Computed values

* InN (space group F-43m), (110) surface, 8.8 Å film: optB88-vdW (remark: doubtful: it includes the strain energy of another functional's geometry) surface energy per unit area 1.59 J m-2
* A-type lutetium(III) oxide (space group P-3m1), (0001) facet, 5.7 Å thick film: PBE (remark: doubtful: it includes the strain energy of another functional's geometry) surface energy per unit area 0.61 J m-2
* BeF2 (space group P6222), (10-11) surface, 10.0 Å film: PBE (remark: doubtful: it includes the strain energy of another functional's geometry) surface energy per unit area 0.68 J m-2
* PtSnSe (space group P213), (001) surface, 12.7 Å film: PET-OMat-S (machine-learned potential) surface energy per unit area 0.71 J m-2
* ordered Sr0.5Ca0.5H2 (space group Pmn2_1), (100) facet, 9.3 Å thick film: PET-OMat-S+D3(BJ) (machine-learned potential) surface energy per unit area 0.79 J m-2
* Be3 Mn1 (space group Pm-3m), (111) facet, 11.2 Å thick film: LDA (remark: doubtful: it includes the strain energy of another functional's geometry) surface energy per unit area 2.79 J m-2
* Li1 O2 Ti1 (space group P4/mmm), (110) facet, 6.3 Å thick film: PBEsol surface energy per unit area 1.05 J m-2
* ordered Ga0.5Al0.5As (space group R3m), (11-20) facet, 8.0 Å thick film: r2SCAN surface energy per unit area 0.78 J m-2
* Al1 Ir1 (space group R-3m), (11-20) facet, 8.4 Å thick film: PBE (remark: doubtful: it includes the strain energy of another functional's geometry) surface energy per unit area 2.02 J m-2
* Ge1 Ni1 Pd1 Si1 (space group Pmn2_1), (100) facet, 5.2 Å thick film: PBE surface energy per unit area 1.25 J m-2
* WC-type tungsten mononitride, (11-20) facet, 14.3 Å thick film: r2SCAN (remark: doubtful: it includes the strain energy of another functional's geometry) surface energy per unit area 1.85 J m-2
* WC-type tantalum mononitride, (11-20) facet, 8.9 Å thick film: r2SCAN surface energy per unit area 3.49 J m-2
* Co1 Ni1 Si2 (space group Pmc2_1), (010) facet, 17.2 Å thick film: PBEsol surface energy per unit area 3.32 J m-2
* corundum-type indium sesquioxide (space group R-3c), (10-11) facet, 6.9 Å thick film: PBE surface energy per unit area 0.81 J m-2
* Cr1 O4 Sn1 (space group Cmmm), (100) facet, 9.8 Å thick film: PBEsol+U (remark: doubtful: it includes the strain energy of another functional's geometry) surface energy per unit area 1.28 J m-2
* lithium calcium silicate (space group I-42m), (100) facet, 12.6 Å thick film: MACE-MPA-0 (machine-learned potential) surface energy per unit area 1.04 J m-2